According to r2SCAN+rVV10, a (110) slab in vacuum with 10 cation layers cleaved from bulk rock-salt MgO (space group Fm-3m) (2×2 slab model with a 50 Å² cross section, 1 NH3 added to each of its two faces) (remark: not checked against measurements) has a surface relaxation of the metal-layer spacing d_1,2 compared with the bulk crystal (first layer outermost, mean of both surfaces) of -8.5 %, a surface relaxation of the metal-layer spacing d_2,3 compared with the bulk crystal (first layer outermost, mean of both surfaces) of 4.1 %, a surface relaxation of the metal-layer spacing d_3,4 compared with the bulk crystal (first layer outermost, mean of both surfaces) of -1.5 %, a surface relaxation of the metal-layer spacing d_4,5 compared with the bulk crystal (first layer outermost, mean of both surfaces) of 0.8 % and a surface relaxation of the metal-layer spacing d_5,6 compared with the bulk crystal (first layer outermost, mean of both surfaces) of -0.5 %.